Computed values

According to TM, Pt4 Ru1 [I4/m, #87] has an electronic DOS in a window of about ±0.2 eV centered on the Fermi energy of 1.349 states/eV per atom. According to DFT (r2SCAN), As4 Be1 Cd1 Si2 [I4̄, #82] has an average volume per atom of 21.4 A^3/atom. At the DFT (PBEsol) level, Ge1 S5 Sr4 [I4, #79] (at a pressure of 2 GPa) shows a low-frequency dielectric constant of 28.3. According to DFT (PBEsol), NbRuCu2 [P4/mmm] has an average volume per atom of 13.4 A^3/atom.